PBEsol run on Sr2HfSnN4 [C2/m] finished: volume = 14.2 Å³ per atom